At the a fit to the RPA's screening (on r2SCAN's bands) level, MgSb4Se7 in C2/m shows an inverse range of the screening of 1.17 Å⁻¹.
According to a fit to the RPA's screening (on r2SCAN's bands), CaTi2SnO6 in Amm2 has an inverse range of the screening of 1.39 Å⁻¹.
According to a fit to the RPA's screening (on r2SCAN's bands), hexagonal WSi2 in P6222 has an inverse range of the screening of 1.48 Å⁻¹.
At the a fit to the RPA's screening (on r2SCAN's bands) level, Tl2S in R3 shows an inverse range of the screening of 1.16 Å⁻¹.
At the a fit to the RPA's screening (on r2SCAN's bands) level, K2S2O6 in P321 shows an inverse range of the screening of 1.35 Å⁻¹.
At the a fit to the RPA's screening (on r2SCAN's bands) level, Zn2AlO2N in Cmc21 shows an inverse range of the screening of 1.41 Å⁻¹.
According to a fit to the RPA's screening (on r2SCAN's bands), USb2O6 in C2/m has an inverse range of the screening of 1.37 Å⁻¹.
At the a fit to the RPA's screening (on r2SCAN's bands) level, HfS3 in P21/m shows an inverse range of the screening of 1.34 Å⁻¹.
At the a fit to the RPA's screening (on r2SCAN's bands) level, MgGeAs2 in I-42d shows an inverse range of the screening of 1.15 Å⁻¹.
At the a fit to the RPA's screening (on r2SCAN's bands) level, CaY2S4 in Pnma shows an inverse range of the screening of 1.27 Å⁻¹.
According to a fit to the RPA's screening (on r2SCAN's bands), CdIn2F4 in I4/mmm has an inverse range of the screening of 1.23 Å⁻¹.
According to a fit to the RPA's screening (on r2SCAN's bands), ordered Mg0.2Zn0.8S in P3m1 has an inverse range of the screening of 1.26 Å⁻¹.